Calculated properties

crystal  space group  method  mean atomic volume [Å³/atom]
Ti3SiO  Cmcm  r2SCAN meta-GGA  13.0
TaWO5  C2/c  r2SCAN meta-GGA  12.1